amorphous SiO2 surface with 4.1 OH nm⁻², etch step (*O)3Si(OH) + HF(g) + NH3(g) → (*O)2SiF(OH) + *OH + NH3(g) (HF breaking the Si-O back bond, with NH3 as the proton's relay), at a site where one Si atom starts bonded to O at 1.60, O at 1.63, O at 1.64, O at 1.64 Å, 1.45 nm² cell by ωB97M-V//r2SCAN+rVV10 with a CCSD(T) cluster correction (remark: not checked against measurements; a better way to the gas may need less; one patch of a glass that a learned potential made; one site of one small amorphous model; the surface is metastable, as it has a lower form) -> desorption energy of the gaseous product 0.64 eV